Q: What does HSE give for β-Mg₂V₂O₇ (remark: doubtful)?
A: The electron effective mass m* is 4.08 m_e.

Task: estimate the GGA-PBEsol result for LaLuAl2O6 [P4/mmm].
Answer: electron effective mass m* 0.49 m_e

Task: estimate the GGA-PBEsol result for YTaO₄ [Cmc2₁] (uniaxial strain ∥ [001]: -1.5%) (remark: doubtful).
Answer: electron effective mass m* 1.68 m_e